First-principles data

Within DFT (PBEsol), orthorhombic Al3In2P4As (#44) is found to have a bulk modulus B_0 of 76 GPa.
trigonal AlGa2P3 (#156) was studied in DFT-LDA, where its calculated band gap E_g equals 1.52 eV.
Within DFT (PBE), monoclinic Ir3WO8 (#10) is found to have a formation enthalpy of -1.06 eV/atom.
rhombohedral Ni2Co3Si10 (#166) was studied in DFT (PBEsol), where its formation enthalpy equals -0.55 eV/atom.
Within PBE+D3(BJ), a sheet of V2CO2 (I-4m2) (3 layers) is found to have an E_vac − E_F of 5.31 eV.
Within DFT-LDA, a neutral O-site vacancy (site 1 of 6) in monoclinic ordered In0.5Ga1.5O3 (#8) (30-atom cell, from the pure elements) (remark: doubtful: it includes the strain energy of another functional's geometry) is found to have a ΔE_f of 4.61 eV.
Within DFT (PBEsol), the (110) surface of TiVN2 (P4/mmm) (6.2 Å film) is found to have a DOS within ~0.2 eV of E_F of 0.641 states/eV per atom, a spin polarization near E_F of 21.97 % and a maximum spin magnetic moment on a single atom of 0.386 Bohr magnetons.
orthorhombic Ru (#63) was studied in DFT (PBE), where its DOS within ~0.4 eV of E_F equals 0.793 states/eV per atom.
Within DFT (PBEsol), rhombohedral ordered In0.8Al0.2Sb (#160) is found to have a lattice parameter a of 4.562 angstrom, a c of 55.84 angstrom, a theoretical density of 5.421 g/cc, a mean NN distance of 2.773 angstrom and a shortest interatomic distance of 2.670 angstrom.
The (010) surface of In3PAsSb (Cm) (8.7 Å film) was studied in DFT (PBEsol), where its surface energy per unit area equals 0.52 J m⁻².
Within DFT (PBEsol), the (010) orthorhombic Si2As2O surface (#36) (12.6 Å film) is found to have a mean NN distance of 1.931 angstrom, a vertical distance between the film's topmost and bottommost nuclei of 10.41 angstrom and a shortest interatomic distance of 1.665 angstrom.
zinc blende Si0.5Ge0.5 (#216) was studied in DFT (PBEsol) (remark: doubtful), where its mixing enthalpy (reference states: Ge and Si, both in space group Fd-3m) equals 25.40 meV per atom.